Simulation summary

Ta (space group Im-3m) was studied in r2SCAN meta-GGA, where its shear modulus equals 67 GPa and its Young's modulus equals 181 GPa. As measured, it has a shear modulus of 68.9 GPa (fiber) and a Young's modulus of 186 GPa (bulk).
Within r2SCAN+U, CrIr2V3O12 (space group Imma) is found to have a shear modulus of 55 GPa and a Young's modulus of 140 GPa.
Within r2SCAN+U, WBO₃ (space group P6₃22) is found to have a shear modulus of 82 GPa and a Young's modulus of 216 GPa.
Within r2SCAN meta-GGA, Lu₃ZrN₄ (space group P6₃/mmc) is found to have a shear modulus of 151 GPa and a Young's modulus of 363 GPa.
Na4AgPO4 (space group P21/c) was studied in r2SCAN meta-GGA, where its shear modulus equals 17 GPa and its Young's modulus equals 44 GPa.
TaO (space group Pm3̄m) was studied in DFT (PBEsol), where its shear modulus equals 180 GPa and its Young's modulus equals 447 GPa.
GeSbTe₃ (space group R3m) was studied in r2SCAN+D4, where its shear modulus equals 11 GPa and its Young's modulus equals 28 GPa.
LiAgS (space group R3̄m) was studied in r2SCAN+D4, where its shear modulus equals 26 GPa and its Young's modulus equals 68 GPa.